DFT results

[PBEsol] RaLi2GeSe4 (I-42m): enthalpy of formation = -1.12 eV per atom
[HSE06+D3(BJ)] C2HgN2Se2 (P2_1/c): enthalpy of formation = 0.41 eV per atom
[PBEsol] In3YMg2 (Cmmm): enthalpy of formation = -0.35 eV per atom
[HSE06] CdBeGeO4 (I-4): enthalpy of formation = -1.94 eV per atom
[OFR2] TiZr2Si2 (P4/mbm): enthalpy of formation = -0.86 eV per atom
[PBEsol] Tl4C2Te5Se (C2): enthalpy of formation = 0.31 eV per atom
[r²SCAN] Sn2Zn2SeTe3 (P3m1): enthalpy of formation = -0.32 eV per atom
[r²SCAN] B2PAs (I-42d): enthalpy of formation = -0.30 eV per atom
[HSE06] IrBa2O4 (P2/m): enthalpy of formation = -1.75 eV per atom
[LDA] W3Ag (Fm-3m): enthalpy of formation = 0.65 eV per atom
[HSE06] LaRhGa4Si2 (P4/mmm): enthalpy of formation = -0.59 eV per atom
[r²SCAN] In2Si5 (R-3m): enthalpy of formation = 0.52 eV per atom
[BLYP] In4SiC4 (P63mc) (remark: doubtful: it includes the strain energy of another functional's geometry): enthalpy of formation = 0.90 eV per atom
[MS2] Sc4SnSe3 (Cmmm) (remark: doubtful: it includes the strain energy of another functional's geometry): enthalpy of formation = -1.42 eV per atom
[rVV10] nickel dioxide (I4_1/amd): enthalpy of formation = -0.68 eV per atom
[PET-OMat-S (machine-learned potential)] Ni7W (Fm-3m): enthalpy of formation = 0.01 eV per atom